compound	system	theory	remark	log10 of the per-bond transition state theory rate in s⁻¹ at 80 °C in pure H2O	log10 of the per-bond transition state theory rate in s⁻¹ at 160 °C in pure H2O
aqueous cleavage of the Si-O bond of Si(CH=CH2)(CH3)2-OSiH3 (a cluster model of a silylated oxide or low-k film) by water	direct mechanism in pure water, no adduct, 3 extra explicit H2O	ωB97M-V/C-PCM//B3LYP-D4	this method missed its lab check; the change with temperature is unreliable	-11.3	-8.6